Calculated properties

crystal, space group, case, functional, remark, result
Hf2(CN2)N2, P-3m1, interstitial N (N_i), r2SCAN with HSE06 band edges, further charges may be stable, transition level ε(3+/2+) measured from the VBM 0.79 eV
Ca2Au2Ge, C2/c, -, r2SCAN, -, magnitude of the Au quadrupole coupling constant 548 MHz; max. NQR freq. (Au) 279 MHz
amorphous Al0.6Sr0.4O1.3/Ge gate stack, -, -, r2SCAN, a learned potential made the glass; this method failed its lab check, gate insulator density ρ_ins 3.455 g/cm^3; optical dielectric constant of the insulator 2.726
HfCr2, Fd-3m, -, r2SCAN, -, lowest volume plasmon energy Ep 9.01 eV